Computed values

* interstitial B at the coincidence interface of Al-terminated θ-CuAl2(001) with O-terminated α-quartz SiO2(0001), most stable site, one solute atom per 1.08 nm², matched at 3:5 surface cells, rotated by 15°, SiO2 strained by 3.5% and -0.4%: r2SCAN meta-GGA (remark: an idealized interface, with no sites tried inside the SiO2; the partner has distorted) distance from the B solute to the nearest Al atom 2.10 Å, distance from the B solute to the nearest Cu atom 2.27 Å, Voronoi volume of the B solute 10.7 Å3
* interstitial B at the Al3Sc(111)/Ta-terminated WC-type TaN(0001) interface, most favorable segregation site, 1 solute per 0.87 nm², supercell with 1:4 surface cells, rotation angle 0°, in-plane strains in TaN of -1.6% and -1.6%: r2SCAN meta-GGA (remark: an idealized interface, with no sites tried inside the TaN) distance from the B solute to the nearest Al atom 2.10 Å, distance from the B solute to the nearest Ta atom 2.36 Å, Bader charge on the B solute atom -3.03 e, Voronoi volume of the B solute 11.0 Å3
* interstitial B at the coincidence interface of Al3Sc(111) with two sheets of graphene, most stable site, one solute atom per 0.87 nm², matched at 3:16 surface cells, rotated by 30°, graphene strained by 1.8% and 1.8%: r²SCAN+rVV10 (remark: an idealized interface, with no sites tried inside the graphene) distance from the B solute to the nearest Al atom 2.07 Å, distance from the B solute to the nearest Sc atom 2.64 Å, Bader charge on the B solute atom -2.48 e, Voronoi volume of the B solute 16.1 Å3
* interstitial B at the Σ11 (113)[1-10] symmetric tilt grain boundary in L12 Al3Sc, most stable solute configuration, Γ = 1/1.11 atoms/nm²: r2SCAN meta-GGA distance from the B solute to the nearest Al atom 2.18 Å, distance from the B solute to the nearest Sc atom 2.72 Å, Bader charge on the B solute atom -3.70 e, Voronoi volume of the B solute 10.8 Å3